Relaxed structures from a DFT study of Cr on Si's site at the Si core of the basal 30° Shockley partial in SiC (P63mc)

They can include metastable forms and reference structures, such as a clean host or a free molecule. Learned potentials proposed many of the starting structures, and made any amorphous part.

The defect in the perfect supercell (C448CrSi447, charge -2, net moment 4 μB), relaxed in r2SCAN:
896
Lattice="18.6574 -20.1532 -1.5388 18.6574 20.1532 1.5388 0 0 12.3107" pbc="T T T"
Si 17.774 -17.636 0.001
C 17.768 -15.732 0.001
Si 15.994 -15.117 0.001
Si 21.324 -15.117 0
C 15.991 -13.224 0
C 21.324 -13.223 0
Si 14.215 -12.597 0
Si 19.546 -12.597 0
Si 24.876 -12.596 0
C 14.215 -10.7 0
C 19.546 -10.699 0
C 24.877 -10.7 0
Si 10.66 -10.078 0
Si 15.992 -10.078 0
Si 21.323 -10.078 0
Si 26.654 -10.078 0
C 10.662 -8.19 0
C 15.992 -8.188 0
C 21.323 -8.188 0
C 26.653 -8.189 0
Si 7.106 -7.557 -0.001
Si 12.438 -7.558 0
Si 17.769 -7.558 0
Si 23.1 -7.558 0
Si 28.431 -7.557 0.001
C 7.115 -5.666 -0.003
C 12.441 -5.663 -0.001
C 17.77 -5.663 0
C 23.099 -5.663 0
C 28.428 -5.664 0.001
Si 5.33 -5.036 0.003
Si 10.661 -5.04 -0.001
Si 15.992 -5.04 0
Si 21.323 -5.04 0
Si 26.654 -5.039 0.001
Si 31.989 -5.037 0.001
C 10.667 -3.151 -0.001
C 15.994 -3.151 0
C 21.322 -3.151 0
C 26.65 -3.151 0.001
C 31.976 -3.15 0
C 5.363 -3.15 -0.02
Si 3.563 -2.522 0.015
Si 8.885 -2.521 -0.002
Si 14.216 -2.52 0
Si 19.546 -2.52 0
Si 24.876 -2.52 0
Si 30.208 -2.521 0.001
C 3.561 -0.619 -0.001
C 8.887 -0.625 -0.001
C 14.216 -0.626 0
C 19.546 -0.626 0
C 24.875 -0.625 0
C 30.204 -0.625 0
C 35.536 -0.624 0
Si 0.01 0.002 0.022
Si 5.325 -0.003 -0.001
Si 10.659 -0.002 -0.001
Si 15.992 -0.002 0
Si 21.323 -0.001 0
Si 26.654 -0.002 0.001
Si 31.988 -0.005 0.002
C 18.588 16.95 1.441
Si 20.432 -17.635 1.535
C 15.103 -15.737 1.54
C 20.435 -15.732 1.54
Si 18.657 -15.117 1.54
C 13.326 -13.226 1.539
C 18.657 -13.223 1.539
C 23.99 -13.223 1.54
Si 16.881 -12.596 1.539
Si 22.211 -12.596 1.539
C 11.55 -10.702 1.539
C 16.88 -10.699 1.539
C 22.211 -10.699 1.539
Si 13.326 -10.078 1.539
Si 18.657 -10.078 1.539
Si 23.988 -10.078 1.539
C 7.997 -8.191 1.538
C 13.327 -8.189 1.539
C 18.657 -8.188 1.539
C 23.988 -8.188 1.539
C 29.318 -8.189 1.539
Si 9.771 -7.558 1.538
Si 15.103 -7.558 1.539
Si 20.434 -7.558 1.539
Si 25.765 -7.558 1.539
C 9.777 -5.664 1.538
C 15.105 -5.663 1.539
C 20.434 -5.663 1.539
C 25.763 -5.663 1.539
C 31.093 -5.664 1.54
Si 7.995 -5.04 1.538
Si 13.327 -5.04 1.539
Si 18.658 -5.04 1.539
Si 23.988 -5.04 1.539
Si 29.321 -5.039 1.54
C 8.005 -3.151 1.538
C 13.329 -3.151 1.538
C 18.658 -3.151 1.539
C 23.986 -3.151 1.539
C 29.314 -3.151 1.539
Si 6.218 -2.524 1.534
Si 11.55 -2.521 1.538
Si 16.881 -2.52 1.539
Si 22.211 -2.52 1.539
Si 27.542 -2.52 1.539
Si 32.878 -2.523 1.54
C 6.222 -0.624 1.537
C 11.552 -0.625 1.538
C 16.881 -0.626 1.539
C 22.21 -0.626 1.539
C 27.539 -0.625 1.539
C 32.869 -0.625 1.54
C 0.893 -0.482 1.541
Si 2.648 0.007 1.535
Si 7.992 -0.003 1.538
Si 13.326 -0.002 1.538
Si 18.657 -0.002 1.539
Si 23.988 -0.002 1.539
Si 29.32 -0.003 1.539
Si 34.66 -0.009 1.54
C 2.685 1.915 1.539
C 7.999 1.889 1.538
C 13.328 1.886 1.539
C 18.658 1.886 1.539
C 23.988 1.886 1.539
C 29.318 1.888 1.539
C 34.649 1.89 1.54
Si 4.445 2.527 1.538
Si 9.771 2.517 1.538
Si 15.103 2.518 1.539
Si 20.434 2.519 1.539
Si 25.766 2.518 1.539
Si 31.099 2.516 1.539
C 4.45 4.426 1.539
C 9.775 4.413 1.539
C 15.104 4.411 1.539
C 20.434 4.411 1.539
C 25.765 4.412 1.539
C 31.095 4.414 1.539
Si 7.996 5.037 1.539
Si 13.327 5.037 1.539
Si 18.658 5.037 1.539
Si 23.988 5.037 1.539
Si 29.32 5.036 1.539
C 7.997 6.927 1.539
C 13.326 6.923 1.539
C 18.657 6.923 1.539
C 23.988 6.924 1.539
C 29.318 6.925 1.539
Si 11.55 7.557 1.539
Si 16.881 7.558 1.539
Si 22.211 7.558 1.539
Si 27.542 7.557 1.539
C 16.88 9.447 1.539
C 22.212 9.448 1.539
C 11.549 9.451 1.539
C 27.542 9.45 1.538
Si 13.328 10.077 1.539
Si 18.658 10.08 1.54
Si 23.988 10.076 1.537
C 13.325 11.962 1.539
C 18.657 11.959 1.539
C 23.991 11.956 1.536
Si 15.107 12.598 1.54
Si 20.435 12.604 1.54
C 15.101 14.488 1.539
C 20.437 14.483 1.536
Si 18.656 15.129 1.543
Si 16.892 17.625 1.54
C 18.649 -18.241 1.554
Si 17.768 -17.628 3.08
C 17.765 -15.728 3.083
Si 15.992 -15.115 3.08
Si 21.321 -15.117 3.077
C 15.99 -13.223 3.078
C 21.323 -13.224 3.078
Si 14.215 -12.596 3.078
Si 19.546 -12.597 3.078
Si 24.876 -12.596 3.078
C 14.215 -10.7 3.078
C 19.546 -10.699 3.078
C 24.877 -10.7 3.078
Si 10.66 -10.078 3.078
Si 15.992 -10.078 3.078
Si 21.323 -10.078 3.078
Si 26.654 -10.078 3.078
C 10.662 -8.19 3.078
C 15.992 -8.188 3.078
C 21.323 -8.188 3.078
C 26.653 -8.189 3.078
Si 7.106 -7.557 3.077
Si 12.438 -7.558 3.078
Si 17.769 -7.558 3.078
Si 23.1 -7.558 3.078
Si 28.431 -7.557 3.078
C 7.114 -5.666 3.078
C 12.441 -5.663 3.078
C 17.77 -5.663 3.078
C 23.099 -5.663 3.078
C 28.428 -5.663 3.078
Si 5.329 -5.039 3.071
Si 10.661 -5.04 3.077
Si 15.992 -5.04 3.078
Si 21.323 -5.04 3.078
Si 26.654 -5.039 3.078
Si 31.989 -5.037 3.079
C 5.36 -3.152 3.089
C 10.666 -3.151 3.078
C 15.994 -3.151 3.078
C 21.322 -3.151 3.078
C 26.65 -3.151 3.078
C 31.975 -3.15 3.08
Si 3.568 -2.525 3.056
Si 8.885 -2.521 3.077
Si 14.216 -2.52 3.077
Si 19.546 -2.52 3.078
Si 24.876 -2.52 3.078
Si 30.208 -2.521 3.079
C 3.558 -0.621 3.075
C 8.887 -0.625 3.077
C 14.216 -0.626 3.077
C 19.546 -0.626 3.078
C 24.875 -0.625 3.078
C 30.204 -0.625 3.078
C 35.532 -0.621 3.082
Si 0.005 0.004 3.057
Si 5.324 -0.004 3.075
Si 10.659 -0.002 3.077
Si 15.992 -0.002 3.078
Si 21.323 -0.001 3.078
Si 26.654 -0.002 3.078
Si 31.988 -0.005 3.078
C 5.336 1.892 3.077
C 10.663 1.887 3.078
C 15.993 1.886 3.078
C 21.323 1.886 3.078
C 26.652 1.887 3.078
C 31.983 1.888 3.078
Si 7.106 2.517 3.078
Si 12.437 2.518 3.078
Si 17.769 2.518 3.078
Si 23.1 2.518 3.078
Si 28.432 2.517 3.078
Si 33.765 2.516 3.078
C 7.111 4.415 3.078
C 12.439 4.412 3.078
C 17.769 4.411 3.078
C 23.1 4.412 3.078
C 28.43 4.413 3.078
Si 5.332 5.039 3.078
Si 10.661 5.036 3.078
Si 15.992 5.037 3.078
Si 21.323 5.038 3.078
Si 26.654 5.037 3.078
Si 31.986 5.035 3.078
C 10.662 6.925 3.078
C 15.992 6.923 3.078
C 21.323 6.923 3.078
C 26.653 6.924 3.078
Si 8.884 7.557 3.078
Si 14.215 7.557 3.078
Si 19.546 7.558 3.078
Si 24.876 7.557 3.078
Si 30.207 7.556 3.078
C 14.214 9.449 3.078
C 19.546 9.447 3.078
C 24.877 9.448 3.078
C 8.884 9.452 3.078
Si 10.662 10.076 3.078
Si 15.993 10.077 3.078
Si 21.322 10.08 3.078
Si 26.652 10.076 3.078
C 15.99 11.958 3.078
C 21.325 11.959 3.078
Si 12.441 12.597 3.078
Si 17.769 12.602 3.079
Si 23.104 12.595 3.077
C 17.762 14.48 3.079
C 23.115 14.466 3.076
Si 15.999 15.119 3.079
Si 21.32 15.141 3.076
C 15.982 17.001 3.081
C 21.48 16.959 3.067
Cr 19.548 17.605 3.082
C 18.655 -18.262 4.618
Si 20.432 -17.639 4.614
C 15.101 -15.737 4.618
C 20.433 -15.737 4.616
Si 18.656 -15.115 4.618
C 13.326 -13.226 4.617
C 18.658 -13.223 4.618
C 23.989 -13.226 4.617
Si 16.881 -12.596 4.617
Si 22.211 -12.597 4.617
C 11.55 -10.702 4.617
C 16.881 -10.699 4.617
C 22.212 -10.7 4.617
Si 13.326 -10.078 4.617
Si 18.658 -10.078 4.617
Si 23.988 -10.078 4.617
C 7.998 -8.191 4.617
C 13.327 -8.189 4.617
C 18.657 -8.188 4.617
C 23.987 -8.188 4.617
C 29.317 -8.19 4.617
Si 9.772 -7.558 4.617
Si 15.103 -7.558 4.616
Si 20.434 -7.558 4.617
Si 25.765 -7.558 4.617
C 9.777 -5.664 4.617
C 15.105 -5.663 4.617
C 20.434 -5.663 4.617
C 25.763 -5.663 4.617
C 31.092 -5.664 4.617
Si 7.996 -5.038 4.615
Si 13.327 -5.04 4.616
Si 18.658 -5.04 4.616
Si 23.988 -5.039 4.617
Si 29.32 -5.039 4.617
C 8.008 -3.15 4.62
C 13.33 -3.151 4.616
C 18.658 -3.151 4.616
C 23.986 -3.151 4.617
C 29.313 -3.151 4.618
Si 6.226 -2.522 4.617
Si 11.55 -2.52 4.616
Si 16.881 -2.52 4.616
Si 22.211 -2.52 4.616
Si 27.541 -2.52 4.617
Si 32.864 -2.522 4.624
C 0.884 -0.623 4.614
C 6.223 -0.624 4.616
C 11.552 -0.625 4.616
C 16.881 -0.626 4.616
C 22.21 -0.626 4.617
C 27.539 -0.625 4.617
C 32.866 -0.624 4.619
Si 2.659 -0.01 4.606
Si 7.993 -0.003 4.616
Si 13.326 -0.002 4.616
Si 18.657 -0.002 4.616
Si 23.988 -0.001 4.617
Si 29.32 -0.003 4.617
Si 34.654 -0.005 4.613
C 2.665 1.89 4.615
C 7.999 1.888 4.617
C 13.328 1.887 4.616
C 18.658 1.886 4.617
C 23.987 1.887 4.617
C 29.317 1.888 4.617
C 34.646 1.892 4.62
Si 4.439 2.515 4.614
Si 9.772 2.517 4.617
Si 15.103 2.518 4.616
Si 20.434 2.519 4.617
Si 25.766 2.518 4.617
Si 31.098 2.516 4.617
C 4.443 4.416 4.616
C 9.774 4.413 4.617
C 15.104 4.411 4.617
C 20.434 4.411 4.617
C 25.765 4.412 4.617
C 31.095 4.414 4.617
Si 7.996 5.036 4.617
Si 13.327 5.037 4.617
Si 18.658 5.037 4.617
Si 23.988 5.037 4.617
Si 29.32 5.036 4.617
C 7.997 6.927 4.617
C 13.326 6.923 4.617
C 18.657 6.923 4.617
C 23.988 6.924 4.617
C 29.318 6.926 4.617
Si 11.55 7.557 4.617
Si 16.881 7.558 4.617
Si 22.211 7.558 4.617
Si 27.542 7.557 4.617
C 16.88 9.447 4.617
C 22.212 9.448 4.617
C 11.549 9.451 4.617
C 27.542 9.45 4.617
Si 13.328 10.077 4.617
Si 18.658 10.08 4.616
Si 23.988 10.076 4.618
C 13.325 11.962 4.617
C 18.657 11.959 4.618
C 23.991 11.956 4.619
Si 15.107 12.598 4.617
Si 20.434 12.606 4.615
C 15.101 14.488 4.618
C 20.435 14.485 4.617
Si 18.654 15.135 4.613
Si 16.888 17.629 4.623
C 18.569 16.953 4.727
Si 3.546 -2.521 6.146
Si 21.315 15.121 6.145
C 21.323 17.007 6.148
Si 19.522 17.624 6.149
Si 17.771 -17.638 6.156
C 17.767 -15.737 6.156
Si 15.992 -15.118 6.156
Si 21.321 -15.119 6.155
C 15.992 -13.225 6.156
C 21.323 -13.225 6.155
Si 14.216 -12.597 6.156
Si 19.546 -12.595 6.156
Si 24.876 -12.597 6.155
C 14.215 -10.701 6.155
C 19.546 -10.699 6.155
C 24.876 -10.701 6.155
Si 10.661 -10.078 6.155
Si 15.992 -10.078 6.155
Si 21.323 -10.078 6.155
Si 26.654 -10.078 6.155
C 10.663 -8.189 6.155
C 15.993 -8.188 6.155
C 21.323 -8.188 6.155
C 26.652 -8.189 6.156
Si 7.105 -7.556 6.155
Si 12.438 -7.558 6.155
Si 17.769 -7.558 6.155
Si 23.1 -7.558 6.155
Si 28.431 -7.558 6.156
C 7.109 -5.663 6.155
C 12.441 -5.663 6.155
C 17.77 -5.663 6.155
C 23.099 -5.663 6.155
C 28.427 -5.664 6.156
Si 5.326 -5.036 6.152
Si 10.662 -5.039 6.155
Si 15.993 -5.04 6.155
Si 21.323 -5.04 6.155
Si 26.653 -5.039 6.156
Si 31.984 -5.038 6.158
C 10.668 -3.151 6.156
C 15.994 -3.151 6.155
C 21.322 -3.151 6.155
C 26.649 -3.151 6.155
C 31.967 -3.151 6.162
C 5.333 -3.149 6.154
Si 8.888 -2.52 6.156
Si 14.216 -2.52 6.155
Si 19.546 -2.52 6.155
Si 24.875 -2.52 6.155
Si 30.202 -2.521 6.159
C 3.554 -0.623 6.153
C 8.888 -0.624 6.155
C 14.217 -0.626 6.155
C 19.546 -0.626 6.155
C 24.874 -0.625 6.155
C 30.202 -0.625 6.157
C 35.535 -0.625 6.156
Si 5.326 -0.005 6.152
Si 10.661 -0.002 6.155
Si 15.992 -0.002 6.155
Si 21.323 -0.001 6.155
Si 26.653 -0.002 6.156
Si 31.985 -0.003 6.156
C 5.331 1.889 6.154
C 10.663 1.887 6.155
C 15.993 1.886 6.155
C 21.323 1.886 6.155
C 26.652 1.887 6.156
C 31.981 1.888 6.157
Si 7.105 2.516 6.154
Si 12.438 2.518 6.155
Si 17.769 2.518 6.155
Si 23.1 2.518 6.155
Si 28.431 2.517 6.156
Si 33.762 2.517 6.156
C 7.108 4.414 6.155
C 12.439 4.412 6.156
C 17.769 4.411 6.155
C 23.1 4.412 6.155
C 28.429 4.413 6.156
Si 5.329 5.035 6.155
Si 10.661 5.036 6.155
Si 15.992 5.037 6.155
Si 21.323 5.037 6.155
Si 26.654 5.037 6.155
Si 31.985 5.036 6.156
C 10.662 6.925 6.156
C 15.992 6.923 6.156
C 21.323 6.923 6.155
C 26.653 6.924 6.156
Si 8.884 7.557 6.156
Si 14.215 7.556 6.156
Si 19.546 7.558 6.155
Si 24.876 7.557 6.156
Si 30.207 7.557 6.156
C 14.213 9.448 6.156
C 19.546 9.447 6.156
C 24.878 9.448 6.157
C 8.884 9.452 6.156
Si 10.662 10.076 6.156
Si 15.992 10.075 6.155
Si 21.322 10.078 6.155
Si 26.652 10.076 6.156
C 15.988 11.955 6.157
C 21.323 11.96 6.155
Si 12.44 12.597 6.156
Si 17.767 12.594 6.16
Si 23.097 12.599 6.153
C 17.76 14.465 6.165
C 23.101 14.49 6.153
Si 15.995 15.118 6.157
C 15.959 17.004 6.168
C 18.655 -18.263 7.694
Si 20.433 -17.639 7.696
C 15.101 -15.738 7.694
C 20.433 -15.737 7.694
Si 18.656 -15.116 7.694
C 13.326 -13.226 7.694
C 18.658 -13.223 7.693
C 23.989 -13.226 7.694
Si 16.881 -12.596 7.694
Si 22.211 -12.597 7.694
C 11.55 -10.702 7.694
C 16.881 -10.699 7.694
C 22.211 -10.7 7.694
Si 13.326 -10.078 7.694
Si 18.658 -10.078 7.694
Si 23.988 -10.078 7.694
C 7.997 -8.19 7.694
C 13.328 -8.189 7.694
C 18.657 -8.188 7.694
C 23.987 -8.188 7.694
C 29.317 -8.19 7.695
Si 9.772 -7.557 7.694
Si 15.104 -7.558 7.694
Si 20.434 -7.558 7.694
Si 25.765 -7.558 7.694
C 9.775 -5.663 7.694
C 15.106 -5.663 7.694
C 20.434 -5.663 7.694
C 25.763 -5.663 7.695
C 31.089 -5.665 7.695
Si 7.994 -5.038 7.693
Si 13.328 -5.04 7.694
Si 18.658 -5.04 7.694
Si 23.988 -5.039 7.694
Si 29.318 -5.039 7.695
C 13.332 -3.151 7.694
C 18.658 -3.151 7.694
C 23.986 -3.151 7.694
C 29.308 -3.151 7.696
C 8 -3.15 7.692
Si 6.215 -2.52 7.692
Si 11.553 -2.52 7.693
Si 16.881 -2.52 7.694
Si 22.211 -2.52 7.694
Si 27.538 -2.52 7.695
Si 32.87 -2.523 7.696
C 0.887 -0.624 7.694
C 6.221 -0.624 7.693
C 11.553 -0.625 7.693
C 16.881 -0.626 7.694
C 22.21 -0.626 7.694
C 27.538 -0.625 7.695
C 32.869 -0.625 7.695
Si 2.663 -0.006 7.693
Si 7.994 -0.003 7.693
Si 13.327 -0.002 7.694
Si 18.657 -0.002 7.694
Si 23.988 -0.002 7.694
Si 29.318 -0.002 7.695
Si 34.653 -0.006 7.695
C 2.665 1.889 7.694
C 7.997 1.888 7.694
C 13.328 1.887 7.694
C 18.658 1.886 7.694
C 23.987 1.886 7.694
C 29.316 1.888 7.695
C 34.647 1.889 7.695
Si 4.439 2.515 7.694
Si 9.771 2.517 7.694
Si 15.104 2.518 7.694
Si 20.434 2.518 7.694
Si 25.765 2.518 7.694
Si 31.096 2.517 7.695
C 4.442 4.415 7.694
C 9.774 4.413 7.694
C 15.104 4.412 7.694
C 20.434 4.411 7.694
C 25.765 4.412 7.694
C 31.093 4.414 7.695
Si 7.995 5.036 7.694
Si 13.327 5.037 7.694
Si 18.658 5.037 7.694
Si 23.988 5.037 7.694
Si 29.319 5.036 7.695
C 7.997 6.926 7.694
C 13.327 6.924 7.695
C 18.657 6.922 7.694
C 23.988 6.924 7.694
C 29.318 6.926 7.694
Si 11.55 7.557 7.694
Si 16.881 7.557 7.694
Si 22.211 7.558 7.694
Si 27.542 7.557 7.694
C 16.88 9.447 7.695
C 22.212 9.449 7.694
C 11.549 9.45 7.695
C 27.542 9.451 7.694
Si 13.327 10.076 7.694
Si 18.659 10.076 7.695
Si 23.987 10.078 7.694
C 13.325 11.962 7.695
C 18.659 11.955 7.697
C 23.989 11.963 7.694
Si 15.105 12.597 7.694
Si 20.433 12.6 7.692
C 15.097 14.487 7.697
C 20.433 14.49 7.693
Si 18.651 15.114 7.689
C 18.653 17.001 7.709
Si 16.876 17.628 7.691
Si 18.659 20.146 7.688
Si 17.769 -17.629 9.232
C 17.765 -15.729 9.229
Si 15.992 -15.116 9.232
Si 21.321 -15.117 9.234
C 15.991 -13.224 9.233
C 21.323 -13.224 9.232
Si 14.215 -12.596 9.233
Si 19.546 -12.597 9.233
Si 24.876 -12.596 9.232
C 14.215 -10.7 9.233
C 19.546 -10.699 9.233
C 24.877 -10.7 9.233
Si 10.661 -10.078 9.233
Si 15.992 -10.078 9.233
Si 21.323 -10.078 9.233
Si 26.654 -10.078 9.233
C 10.663 -8.19 9.232
C 15.993 -8.188 9.233
C 21.323 -8.188 9.233
C 26.652 -8.189 9.233
Si 7.105 -7.556 9.233
Si 12.438 -7.558 9.233
Si 17.769 -7.558 9.233
Si 23.1 -7.558 9.233
Si 28.431 -7.557 9.234
C 7.11 -5.663 9.232
C 12.441 -5.663 9.232
C 17.77 -5.663 9.233
C 23.099 -5.663 9.233
C 28.427 -5.664 9.234
Si 5.326 -5.036 9.235
Si 10.662 -5.039 9.232
Si 15.993 -5.04 9.233
Si 21.323 -5.04 9.233
Si 26.653 -5.039 9.234
Si 31.984 -5.038 9.233
C 10.669 -3.151 9.23
C 15.994 -3.151 9.233
C 21.322 -3.151 9.233
C 26.648 -3.151 9.234
C 31.97 -3.151 9.231
C 5.335 -3.149 9.229
Si 3.548 -2.522 9.238
Si 8.889 -2.52 9.23
Si 14.216 -2.52 9.233
Si 19.546 -2.52 9.233
Si 24.875 -2.52 9.234
Si 30.203 -2.521 9.232
C 3.554 -0.624 9.232
C 8.889 -0.624 9.231
C 14.217 -0.626 9.233
C 19.546 -0.626 9.233
C 24.874 -0.625 9.233
C 30.203 -0.625 9.233
C 35.536 -0.625 9.234
Si 5.327 -0.005 9.233
Si 10.661 -0.002 9.232
Si 15.992 -0.002 9.233
Si 21.323 -0.001 9.233
Si 26.653 -0.002 9.234
Si 31.986 -0.004 9.235
C 5.331 1.889 9.233
C 10.663 1.887 9.232
C 15.993 1.886 9.233
C 21.323 1.886 9.233
C 26.652 1.887 9.233
C 31.981 1.888 9.233
Si 7.105 2.516 9.233
Si 12.438 2.518 9.233
Si 17.769 2.518 9.233
Si 23.1 2.518 9.233
Si 28.431 2.518 9.234
Si 33.763 2.516 9.234
C 7.108 4.414 9.233
C 12.439 4.412 9.233
C 17.769 4.411 9.233
C 23.1 4.411 9.233
C 28.429 4.413 9.234
Si 5.329 5.035 9.233
Si 10.661 5.036 9.233
Si 15.992 5.037 9.233
Si 21.323 5.037 9.233
Si 26.654 5.037 9.233
Si 31.985 5.035 9.233
C 10.662 6.925 9.233
C 15.992 6.923 9.233
C 21.323 6.922 9.233
C 26.653 6.925 9.233
Si 8.884 7.557 9.233
Si 14.215 7.557 9.233
Si 19.546 7.556 9.233
Si 24.876 7.558 9.233
Si 30.207 7.556 9.233
C 14.214 9.449 9.233
C 19.547 9.445 9.233
C 8.884 9.452 9.233
C 24.877 9.45 9.233
Si 10.662 10.076 9.233
Si 15.993 10.077 9.233
Si 21.322 10.078 9.233
Si 26.652 10.077 9.233
C 15.991 11.96 9.234
C 21.323 11.963 9.233
Si 12.439 12.596 9.234
Si 17.77 12.597 9.234
Si 23.097 12.599 9.233
C 17.766 14.486 9.234
C 23.1 14.491 9.232
Si 15.992 15.114 9.234
Si 21.316 15.118 9.232
C 15.985 17.001 9.235
C 21.324 17.004 9.231
Si 19.539 17.629 9.234
C 18.65 -18.243 10.76
Si 20.433 -17.636 10.776
C 15.103 -15.737 10.772
C 20.435 -15.732 10.771
Si 18.657 -15.117 10.771
C 13.326 -13.226 10.772
C 18.657 -13.223 10.772
C 23.99 -13.223 10.771
Si 16.881 -12.597 10.772
Si 22.211 -12.596 10.772
C 11.55 -10.702 10.772
C 16.88 -10.699 10.772
C 22.211 -10.699 10.772
Si 13.326 -10.078 10.772
Si 18.657 -10.078 10.772
Si 23.988 -10.078 10.772
C 7.998 -8.191 10.771
C 13.327 -8.189 10.772
C 18.657 -8.188 10.772
C 23.988 -8.188 10.772
C 29.318 -8.19 10.772
Si 9.772 -7.557 10.771
Si 15.103 -7.558 10.772
Si 20.434 -7.558 10.772
Si 25.765 -7.558 10.772
C 9.777 -5.664 10.77
C 15.105 -5.663 10.772
C 20.434 -5.663 10.772
C 25.763 -5.663 10.773
C 31.092 -5.664 10.773
Si 7.996 -5.038 10.771
Si 13.327 -5.04 10.771
Si 18.658 -5.04 10.772
Si 23.988 -5.04 10.772
Si 29.32 -5.039 10.773
C 8.011 -3.15 10.764
C 13.33 -3.151 10.771
C 18.658 -3.151 10.772
C 23.986 -3.151 10.772
C 29.313 -3.151 10.773
Si 6.229 -2.522 10.766
Si 11.551 -2.521 10.771
Si 16.881 -2.52 10.772
Si 22.211 -2.52 10.772
Si 27.541 -2.52 10.773
Si 32.868 -2.522 10.768
C 0.886 -0.625 10.775
C 6.225 -0.623 10.769
C 11.552 -0.625 10.771
C 16.881 -0.626 10.772
C 22.21 -0.626 10.772
C 27.539 -0.625 10.772
C 32.868 -0.624 10.771
Si 2.66 -0.009 10.78
Si 7.994 -0.003 10.77
Si 13.326 -0.002 10.771
Si 18.657 -0.002 10.772
Si 23.988 -0.002 10.772
Si 29.32 -0.003 10.773
Si 34.656 -0.007 10.779
C 2.665 1.89 10.772
C 7.999 1.889 10.771
C 13.328 1.887 10.772
C 18.658 1.886 10.772
C 23.987 1.886 10.772
C 29.317 1.888 10.772
C 34.647 1.891 10.771
Si 4.439 2.516 10.774
Si 9.772 2.518 10.771
Si 15.103 2.518 10.772
Si 20.434 2.518 10.772
Si 25.765 2.518 10.772
Si 31.098 2.516 10.773
C 4.443 4.416 10.772
C 9.775 4.413 10.771
C 15.104 4.411 10.772
C 20.434 4.411 10.772
C 25.765 4.412 10.772
C 31.095 4.414 10.772
Si 7.996 5.036 10.771
Si 13.327 5.037 10.772
Si 18.657 5.037 10.772
Si 23.988 5.037 10.772
Si 29.32 5.036 10.772
C 7.997 6.927 10.771
C 13.326 6.924 10.772
C 18.657 6.922 10.772
C 23.988 6.924 10.772
C 29.318 6.926 10.772
Si 11.55 7.557 10.772
Si 16.881 7.557 10.772
Si 22.211 7.558 10.772
Si 27.542 7.557 10.772
C 16.88 9.447 10.772
C 22.212 9.449 10.771
C 11.549 9.45 10.772
C 27.542 9.451 10.771
Si 13.327 10.076 10.772
Si 18.659 10.075 10.771
Si 23.987 10.078 10.772
C 13.325 11.962 10.772
C 18.659 11.955 10.77
C 23.989 11.963 10.771
Si 15.105 12.597 10.773
Si 20.433 12.599 10.774
C 15.098 14.487 10.772
C 20.433 14.489 10.772
Si 18.652 15.115 10.778
C 18.656 17.002 10.761
Si 16.88 17.628 10.778
Si 18.66 20.146 10.78
C 5.336 1.893 12.31
C 10.663 1.887 12.31
C 15.993 1.886 12.311
C 21.323 1.886 12.311
C 26.652 1.887 12.311
C 31.983 1.888 12.311
Si 7.106 2.518 12.31
Si 12.437 2.518 12.31
Si 17.769 2.518 12.311
Si 23.1 2.518 12.311
Si 28.432 2.517 12.311
Si 33.766 2.516 12.312
C 7.111 4.416 12.31
C 12.439 4.412 12.311
C 17.769 4.411 12.311
C 23.1 4.412 12.311
C 28.43 4.413 12.311
Si 5.332 5.039 12.31
Si 10.661 5.037 12.311
Si 15.992 5.037 12.311
Si 21.323 5.037 12.311
Si 26.654 5.037 12.311
Si 31.986 5.035 12.311
C 10.662 6.925 12.311
C 15.992 6.923 12.311
C 21.323 6.923 12.311
C 26.654 6.924 12.311
Si 8.884 7.557 12.311
Si 14.215 7.556 12.311
Si 19.546 7.558 12.311
Si 24.876 7.557 12.31
Si 30.207 7.556 12.311
C 14.213 9.448 12.311
C 19.546 9.447 12.311
C 24.878 9.448 12.309
C 8.884 9.452 12.311
Si 10.662 10.076 12.311
Si 15.992 10.075 12.311
Si 21.322 10.078 12.311
Si 26.652 10.076 12.31
C 15.988 11.955 12.311
C 21.324 11.959 12.31
Si 12.44 12.597 12.312
Si 17.768 12.594 12.308
Si 23.097 12.599 12.312
C 17.761 14.466 12.303
C 23.102 14.489 12.31
Si 15.997 15.117 12.312
Si 21.317 15.121 12.318
C 15.967 17.003 12.304
C 21.329 17.004 12.312
Si 19.533 17.623 12.325
